hybrid DFT (HSE06) gives a neutral platinum monovacancy in VPt2Pd6 (Fmmm, No. 69) (27-atom simulation cell) a density of states within about 0.4 eV of the Fermi level of 0.673 states/eV per atom.
r²SCAN+SOC gives Ta4Nb4AsP7 (Cm, No. 8) a density of states within about 0.4 eV of the Fermi level of 0.185 states/eV per atom.
AM05 predicts that aluminum-site platinum in B2 nickel monoaluminide (substitution level 1/16) has a density of states within about 0.4 eV of the Fermi level of 0.444 states/eV per atom.
DFT (r2SCAN) predicts that Pb substituting for Al in MgV4AlC2 (P-6m2) (1 in 4) has a density of states within about 0.4 eV of the Fermi level of 0.639 states/eV per atom.
r²SCAN+SOC predicts that ScTiNi4Al2 (P4/mmm, No. 123) has a density of states within about 0.4 eV of the Fermi level of 0.644 states/eV per atom.
DFT (PBEsol) gives a neutral silver-on-selenium antisite defect in Ag3AsSe4 (P-43m, No. 215) (32-atom simulation cell) a density of states within about 0.4 eV of the Fermi level of 0.391 states/eV per atom.
r²SCAN+rVV10 gives tin-site antimony in In3SnBi (P-1, No. 2) (substitution level 1/6) a density of states within about 0.4 eV of the Fermi level of 0.357 states/eV per atom.
DFT (r2SCAN) gives a neutral selenium monovacancy (site 3 of 3) in La4CSe3 (P2/c, No. 13) (32-atom simulation cell) a density of states within about 0.4 eV of the Fermi level of 0.454 states/eV per atom.